Calculated properties

Crystal; System; Functional; Remark; Result
adsorbed RuCl2(CO)3 on Ru(0001) with preadsorbed CH3 at 3.9 per nm²; supercell area of 1.02 nm²; rev-vdW-DF2; "this method missed its lab check on clean surfaces; it may split as it lands"; adsorption energy (negative if bound) -4.37 eV
W(CO)6 on W(110) with one threefold-hollow O per two surface W atoms in a (2×1) arrangement; molecularly adsorbed at 0.88 per nm²; vdW-DF2; "not checked against measurements; at best metastable, as a reacted form is lower in r2SCAN+rVV10"; adsorption energy (negative if bound) 0.36 eV
HBr on Si-terminated tetragonal WSi2(112) with 6.4 preadsorbed Br atoms per nm²; supercell area of 1.24 nm²; RPBE//rev-vdW-DF2; "the same calculation in rev-vdW-DF2 missed its lab check on clean surfaces; the surface itself rearranges; the layer has a lower arrangement that the search missed"; "adsorption energy (negative if bound) 0.05 eV; change in adsorption energy from the clean surface (positive if weaker) 0.02 eV"
Hf(NMe2)4 adsorbed on fluorinated monoclinic ZrO2(001), with 7.5 bridging F per nm²; molecularly adsorbed at 0.93 per nm²; ωB97M-V//r²SCAN+rVV10; not checked against measurements; adsorption energy (negative if bound) -3.65 eV
EtNH2 adsorbed on bare monoclinic HfO2(-111); molecularly adsorbed at 0.76 per nm²; HSE06-D3//r²SCAN+rVV10; -; adsorption energy (negative if bound) -1.70 eV
adsorbed HI on Ir(111) with preadsorbed CH2CHCH2 at 2.9 per nm²; supercell area of 1.03 nm²; r²SCAN+rVV10//rev-vdW-DF2; "the same calculation in rev-vdW-DF2 missed its lab check on clean surfaces; an adsorbed state may be short-lived"; "adsorption energy (negative if bound) -0.76 eV; change in adsorption energy from the clean surface (positive if weaker) 0.10 eV"
SiHCl3 adsorbed on Si-terminated C54-TiSi2(111) precovered with 3.7 N(CH3)2 per nm²; 1.36 nm² cell; rev-vdW-DF2; this method missed its lab check on clean surfaces; adsorption energy (negative if bound) -0.39 eV
Ta(NMe2)5 adsorbed on bare β-Si3N4(0001); coverage 0.67 per nm², intact; RPBE-D3//r²SCAN+rVV10; "not checked against measurements; the surface is metastable, as it has a lower form; at best metastable, as a reacted form is lower in r2SCAN+rVV10"; adsorption energy (negative if bound) -3.23 eV
ZrCp(NMe2)3 adsorbed on bare wurtzite ZnO(10-10); molecularly adsorbed at 0.54 per nm²; RPBE-D3//r²SCAN+rVV10; "not checked against measurements; partly dissociated, with a bond stretched by over 18%"; adsorption energy (negative if bound) -3.03 eV
CH4 adsorbate on a clean GaSb(110) substrate; molecularly adsorbed at 0.63 per nm²; HSE06-D3//r²SCAN+rVV10; the same calculation in r2SCAN+rVV10 missed its lab check; adsorption energy (negative if bound) -0.23 eV
Cl2 on the bare (0001) facet of hexagonal La2O3; molecularly adsorbed at 0.83 per nm²; ωB97M-V//r²SCAN+rVV10; "not checked against measurements; partly dissociated, with a bond stretched by over 18%"; adsorption energy (negative if bound) -0.78 eV
NH3(ads) on the mixed Sc–Si termination of ScSi(010) (unit cell edges c < a < b); -; optB88-vdW//rev-vdW-DF2; the same calculation in rev-vdW-DF2 missed its lab check; adsorption energy (negative if bound) -1.05 eV
adsorbed Mo(CH2CHCH2)4 on Mo(110) with preadsorbed CO at 9.1 per nm²; supercell area of 1.75 nm²; rev-vdW-DF2; "this method missed its lab check on clean surfaces; includes a transfer of charge that depends on the cell, and is probably overstated"; adsorption energy (negative if bound) -0.86 eV
HfCp(NMe2)3 adsorbed on GaN(0001), with NH2 on three in four of the top Ga atoms and NH3 on the rest; molecularly adsorbed at 0.95 per nm²; ωB97M-V//r²SCAN+rVV10; "not checked against measurements; the slab has an unscreened polarization field"; adsorption energy (negative if bound) -0.89 eV
AlEt3 adsorbed on Si(100)-(2×1), with one F on each dimer atom; molecularly adsorbed at 0.85 per nm²; HSE06-D3//r²SCAN+rVV10; "not checked against measurements; counts from the monomer, though the vapour can be largely dimers; at best metastable, as a reacted form is lower in r2SCAN+rVV10"; adsorption energy (negative if bound) -0.68 eV
CF2 adsorbed on AlN(10-10), with one NH2 on each top Al and one H on each top N; coverage 1.08 per nm², intact; RPBE-D3//r²SCAN+rVV10; "not checked against measurements; at best metastable, as a reacted form is lower in r2SCAN+rVV10"; adsorption energy (negative if bound) -0.95 eV
atomic Cl adsorbed on Ni/Si-terminated NiSi(111) precovered with 5.2 I per nm²; 1.16 nm² cell; RPBE//rev-vdW-DF2; "the same calculation in rev-vdW-DF2 missed its lab check on clean surfaces; the layer rearranges into a higher form than its reference, and a lower one may exist"; "adsorption energy (negative if bound) -2.33 eV; change in adsorption energy from the clean surface (positive if weaker) 1.11 eV"
acetic acid adsorbed on bare anatase TiO2(001); molecularly adsorbed at 0.78 per nm²; r²SCAN+rVV10; "the real surface's reconstruction is left out; the surface is metastable, as it has a lower form; at best metastable, as a reacted form is lower in r2SCAN+rVV10; a bond of the surface opens"; adsorption energy (negative if bound) -2.17 eV
PH3 on the Al/Ru-terminated (110) surface of RuAl; -; rev-vdW-DF2; "this method missed its lab check; some starts fell apart, so it may be short-lived"; adsorption energy (negative if bound) -1.72 eV
InMe3 adsorbed on Cu(100), with half a layer of Cl in fourfold hollows (c(2×2)); molecularly adsorbed at 0.99 per nm²; r²SCAN+rVV10; not checked against measurements; adsorption energy (negative if bound) -0.53 eV
HCOOH adsorbed on a free monolayer of WS2; coverage 0.72 per nm², intact; HSE06-D3//r²SCAN+rVV10; not checked against measurements; adsorption energy (negative if bound) -0.30 eV
CF2/(2×2)-O/Pt(111) with a quarter monolayer of fcc-site O; molecularly adsorbed at 0.94 per nm²; r²SCAN+rVV10; "not checked against measurements; at best metastable, as a reacted form is lower in r2SCAN+rVV10; a bond of the surface opens"; adsorption energy (negative if bound) -3.39 eV
CHCCHCCO on the (100) surface of rhodium; -; RPBE//rev-vdW-DF2; the same calculation in rev-vdW-DF2 missed its lab check; "adsorption energy (negative if bound) -4.26 eV; formation energy (against CH4(g), H2O(g) and H2(g)) 7.10 eV"
HMDSZ adsorbed on clean palladium(111); molecularly adsorbed at 0.95 per nm²; vdW-DF2; the same calculation in r2SCAN+rVV10 missed its lab check; adsorption energy (negative if bound) -0.80 eV
Si2H6 adsorbed on Ge(100)-(2×1) with one OH and one H per dimer, all OH on the same side of the row; molecularly adsorbed at 0.78 per nm²; HSE06-D3//r²SCAN+rVV10; "not checked against measurements; at best metastable, as a reacted form is lower in r2SCAN+rVV10"; adsorption energy (negative if bound) -0.55 eV
Co(iPr-dad)2 adsorbed on Si-terminated CoSi2(111) precovered with 16.1 Si per nm²; 1.49 nm² cell, iPr-dad: 1,4-diisopropyl-1,4-diazabutadiene; rev-vdW-DF2; this method missed its lab check on clean surfaces; adsorption energy (negative if bound) -1.60 eV
CH3CHCH2 adsorbed on Al-terminated Ni2Al3(10-11); -; rev-vdW-DF2; this method missed its lab check; "adsorption energy (negative if bound) -1.57 eV; formation energy (against CH4(g) and H2(g)) 1.26 eV"
AlH3(N(CH3)3) adsorbed on Al-terminated Al3Ta(110) precovered with 5.7 I per nm²; 1.4 nm² cell; rev-vdW-DF2; "this method missed its lab check on clean surfaces; the layer rearranges into a higher form than its reference, and a lower one may exist; an adsorbed state may be short-lived"; adsorption energy (negative if bound) -1.66 eV
SiH2Cl2 adsorbed on Ru/Si-terminated CsCl-type RuSi(110) precovered with 16.5 Ru per nm²; supercell area of 0.97 nm²; r²SCAN+rVV10//rev-vdW-DF2; "the same calculation in rev-vdW-DF2 missed its lab check on clean surfaces; the program warned about an electronic state; an adsorbed state may be short-lived; it may split as it lands"; adsorption energy (negative if bound) -1.17 eV
MoF6 adsorbed on Si-terminated tetragonal MoSi2(112) precovered with 6.5 CH3 per nm²; 1.24 nm² cell; rev-vdW-DF2; "this method missed its lab check on clean surfaces; the surface itself rearranges; the layer rearranges into a higher form than its reference, and a lower one may exist; the layer has a lower arrangement that the search missed; may include a further rebuilding of the surface"; adsorption energy (negative if bound) -0.95 eV
Al(C2H5)3 on γ-TiAl(110), Al-terminated, precovered with F (17.5 nm⁻²); supercell area of 1.37 nm²; r²SCAN+rVV10//rev-vdW-DF2; "the same calculation in rev-vdW-DF2 missed its lab check on clean surfaces; the surface itself rearranges; the layer has a lower arrangement that the search missed; the search may have missed a lower arrangement of the layer; may include a further rebuilding of the surface; the slab's lower magnetic state isn't used"; adsorption energy (negative if bound) -1.07 eV
SiH2Cl2 adsorbed on Si-terminated TaSi2(10-12) precovered with 6.5 I per nm²; supercell area of 1.53 nm²; rev-vdW-DF2; "this method missed its lab check on clean surfaces; the surface itself rearranges; an adsorbed state may be short-lived; it may split as it lands; the search may have missed a lower arrangement of the layer"; adsorption energy (negative if bound) -0.35 eV